Calculated properties

Calculations on dissociation of adsorbed H2O2 into 2 adsorbed OH on Rh(111) at a Cl precoverage of 6.0 nm⁻² (simulation cell of 1.01 nm² in the surface plane) with r²SCAN+rVV10//rev-vdW-DF2 (remark: the same calculation in rev-vdW-DF2 missed its lab check on clean surfaces' barriers; the saddle has no imaginary mode on a rigid slab; the saddle is mainly another motion than the bond's breaking; the slab's lower magnetic state isn't used) yield a reverse barrier height, E_b,rev, from products at infinite separation on the surface of 2.36 eV.

With RPBE//rev-vdW-DF2, we obtain for the reaction CH3CH2I* → C2H5* + I* on Ru(0001) precovered with 9.8 CO per nm² (1.02 nm² cell) a reverse barrier height, E_b,rev, from products at infinite separation on the surface of 0.99 eV and a ΔΔE_TS (covered − clean, each vs. gas phase) of 1.60 eV.

With optB88-vdW//rev-vdW-DF2, we obtain for *MoOCl4 → *MoCl4 + *O on Mo(321) predosed with chlorine to 7.2 atoms nm⁻² (simulation cell of 1.11 nm² in the surface plane) (remark: the same calculation in rev-vdW-DF2 missed its lab check on clean surfaces' barriers; the layer rearranges into a higher form than its reference, and a lower one may exist; an adsorbed state may be short-lived; it may split as it lands; further bonds break past the saddle) a reverse barrier height, E_b,rev, from products at infinite separation on the surface of 1.40 eV.